Computed values

Compound  Symmetry  Case  Method  Result
IrGe  Pnma  -  PBEsol  G-modulus 63 GPa; modulus of elasticity in tension 170 GPa
V2O5·3H2O  P1  -  r2SCAN+rVV10  bulk elastic modulus 45 GPa
Li3Zn2Be2Al3S10  I-42d  (112) surface  r2SCAN  surface energy per unit area 0.75 J/m²
Li$_{2}$Mo$_{6}$S$_{2}$Se$_{6}$Sr  P1, No. 1  -  r2SCAN+rVV10  bulk elastic modulus 69 GPa
MnO$_{5}$Ti$_{2}$  Cmcm, No. 63  -  r2SCAN  average surface energy of the equilibrium crystal shape 0.82 J/m²; dominant facet family's share of the equilibrium crystal shape (ECS) area 49 %; Wulff shape flatness 1.09; Wulff shape elongation 1.09; Wulff shape sphericity Ψ 0.86; energy of formation for a particle 5 nanometres in size -2.917 eV atom⁻¹
CdMgTe$_{2}$  I$\bar{4}$2d, No. 122  -  HSE06  theoretical lowest direct bandgap 2.45 eV; theoretical band gap in the presence of spin-orbit coupling 2.16 eV
PbLa3Sb4Se4S8  Pm  (10-1) surface  r2SCAN+rVV10  surface energy per unit area 0.39 J/m²
Cl$_{24}$Li$_{6}$NaPb$_{8}$  C2, No. 5  -  HSEsol  theoretical band gap in the presence of spin-orbit coupling 1.53 eV; density ρ 4.00 g/cm3; decomposition energy (negative if stable) 63 meV/atom
Tm3NiAl3Si2  P-62m  -  r2SCAN  bulk elastic modulus 105 GPa
MoSi$_{4}$Ti$_{4}$  P4$_{1}$2$_{1}$2, No. 92  -  r2SCAN  average energy of a set of vacancies 1.98 eV
CuO$_{4}$Se  P$\bar{1}$, No. 2  -  r2SCANh  theoretical lowest direct bandgap 3.29 eV; density ρ 4.73 g/cm3; decomposition energy (negative if stable) 29 meV/atom
SnZr$_{2}$  Pnma, No. 62  -  r2SCAN  volume per atom 23.2 Å³/atom
Nb3I7  Cmce  (010) surface  r2SCAN+rVV10  surface energy per unit area 0.14 J/m²
CdMgS$_{4}$Si(3 0 1) surface  I$\bar{4}$, No. 82  -  r2SCAN+rVV10  surface energy per unit area 0.56 J/m²
FeNi$_{2}$S$_{3}$  Imm2, No. 44  -  r2SCAN  volume per atom 16.6 Å³/atom
GaInTi$_{6}$  P$\bar{6}$m2, No. 187  -  r2SCAN  volume per atom 17.2 Å³/atom
CsF$_{6}$RbV$_{2}$  P6$_{3}$/mmc, No. 194  -  r2SCAN+U  theoretical band-gap energy 2.96 eV
GeSbZr$_{6}$(3 1 0) surface  P$\bar{4}$, No. 81  -  r2SCAN  surface energy per unit area 1.63 J/m²
alpha-HgI2  P42/nmc  -  r2SCAN  electronic dielectric permittivity ε$_{el}$ (r2SCAN meta-GGA) 5.69
CN$_{3}$Zr$_{4}$  R$\bar{3}$m, No. 166  -  r2SCAN  density ρ 7.05 g/cm3; decomposition energy (negative if stable) 14 meV/atom; atomisation energy per atom 7.32 eV atom⁻¹; electronic density of states at the Fermi level N(E$_{F}$) 0.29 per eV per atom
AlMg$_{2}$O$_{12}$Si$_{2}$Y$_{3}$  I4$_{1}$/acd, No. 142  -  HSE06  theoretical lowest direct bandgap 5.70 eV
β-MoB2  R-3m  (10-14) surface  r2SCAN  electron work function 4.76 eV
CaLaN3  P4/nmm  -  r2SCAN  maximum local moment m$_{max}$ 0.29 μB; J$_{s}$ 0.00 T; energy gain of the FM state over the most stable alternative spin configuration -60 meV per magnetic atom
Ge$_{2}$Pd  Cmce, No. 64  -  PBEsol  density ρ 8.15 g/cm3; decomposition energy (negative if stable) 56 meV/atom; electronic density of states at the Fermi level N(E$_{F}$) 0.34 per eV per atom